DFT results

formula; space group; functional; absorption of a small sphere in water (400 to 700 nm) [μm²/μm³]; absorption of a small sphere in water (700 to 1350 nm) [μm²/μm³]
L21 Ni2VGa; -; r2SCAN; 7.6; 5.4
SrIn4Sn; P6/mmm, No. 191; r2SCAN; 8.0; 2.1
YNiP; P-6m2, No. 187; r2SCAN; 21; 7.7
MgHf3Ni8; R3m, No. 160; r2SCAN; 15; 3.1